DFT results

| compound | symmetry | system | functional | remark | result |
|---|---|---|---|---|---|
| orthorhombic Pd₃In₂Sb(1 0 0) surface | Cmcm | 12.2 Å thick film | DFT-LDA | doubtful: it includes the strain energy of another functional's geometry | surface energy 1.21 J m⁻² |
| hexagonal SrHOI(112̄0) surface | P6₃mc | 8.4 Å thick film | HISS | - | calculated electronic band gap 5.13 eV |
| monoclinic Ag₄CuAl₃(1 1 0) surface | P2/m | 12.3 Å thick film | DFT (PBEsol) | - | surface energy 0.96 J m⁻² |
| rhombohedral ordered In₀.₂Ga₀.₆Al₀.₂N | R3m | - | DD-r²SCANH | - | calculated maximum gap around the Fermi energy 2.504 eV; calculated HOMO-LUMO gap 2.504 eV |
| Cu7Al6 | R-3m | - | EAM (force field) | - | minimum optical phonon frequency ω_min at the Γ point (imaginary modes negative) 46.73 cm-1 |
| tetragonal Pt₉Zn₂Sn | P4/mmm | neutral Cᵢ, supercell size: 24 atoms, reference: pure elements | MACE-MPA-0 (machine-learned potential) | - | E_form 2.21 eV |
| monoclinic PtPd₂Ni₅Si₄ | Pm | - | r²SCAN+SOC | - | density of states within about 0.4 eV of the Fermi energy 0.250 states/eV per atom |
| monoclinic PtPd₆Au₂ | C2/m | - | r²SCAN+SOC | - | density of states within about 0.2 eV of the Fermi energy 1.354 states/eV per atom |
| monoclinic Fe₄CoPt₃ | C2/m | Ag(Pt) (next to 4 Co and 8 Fe), 1 of 12 replaced | DFT-LDA | doubtful: the result may owe much to the strain of another method's geometry | density of states within about 0.4 eV of the Fermi energy 0.905 states/eV per atom; spin polarization near the Fermi level -44.73 % |
| Sc6AlSn | P4/mmm | Pb substituting for Sn, 1 in 4 | r2SCAN meta-GGA | - | substitution energy E_sub 0.47 eV |
| CdHfF₆ | - | (001) film, ~8 Å thick | DFT-LDA | - | CBM depth below vacuum 5.02 eV |
| Mg3Pd4Al | I4/mmm | - | BEEF-vdW | - | density of states within about 0.4 eV of the Fermi energy 0.383 states/eV per atom |
| Ag4Cu3 | C2/m | (100) surface, 9.4 Å film | r2SCAN meta-GGA | - | surface energy 1.17 J m⁻² |
| tetragonal In₄NPAs₂ | P4̄2m | neutral Vac(N), supercell size: 32 atoms, reference: pure elements | PET-OMat-S (machine-learned potential) | - | E_form 0.67 eV |
| tetragonal SrHN(1 1 0) surface | I4mm | 7.9 Å thick film | HISS | doubtful: the cell's symmetry or starting geometry may have kept it from a lower structure | ionization energy 3.03 eV |
| Na3ErCl6 | P21/c | (010) surface, 3.6 Å film | DFT (PBEsol) | - | maximum atom-resolved spin moment 2.727 μB |
| orthorhombic strontium metasilicate(0 1 0) surface | Pna2₁ | 16.9 Å thick film | r2SCAN meta-GGA | - | surface energy 0.63 J m⁻² |
| orthorhombic Sr₂Ni₂S₅O | Amm2 | - | DFT (PBEsol) | - | formation energy per atom -1.02 eV atom⁻¹ |
| rhombohedral Bi₂SSe₂ | R3m | sheet, layer count 2 | optB86b-vdW | doubtful | CBM depth below vacuum 5.79 eV |
| KPbF2Br | Cmcm | (100) surface, 11.9 Å film | HISS | - | calculated electronic band gap 5.48 eV |
| Hf₃SiN | - | (110) film, around 10 Å in thickness, indices relative to the ordered structure's axes, outermost Hf exchanged for Ti | HSE06 hybrid DFT | - | density of states within about 0.2 eV of the Fermi energy 0.339 states/eV per atom; spin polarization near the Fermi level -1.60 %; maximum atom-resolved spin moment 0.533 μB |
| orthorhombic Y₂Ni₃MnGe₄ | C222 | Pt(Ni) (4-fold site), 1 of 9 replaced | r2SCAN meta-GGA | not the ground state | lattice parameter a 5.727 Å; unit-cell edge length b 5.731 Å; cell length c 10.03 Å; average of the 4 shortest interatomic distances from the doping site 2.584 Å; relative change in volume per atom 0.955 % |
| monoclinic La₆PSb₅(0 1 0) surface | C2/m | 13.5 Å thick film | HSE06 hybrid DFT | doubtful: it includes the strain energy of another functional's geometry | surface energy 0.96 J m⁻² |
| Ca2Pd7GaP3 | I-4m2 | neutral Pd vacancy (site 3 of 4), 26-atom cell | r2SCAN meta-GGA | - | density of states within about 0.4 eV of the Fermi energy 0.369 states/eV per atom |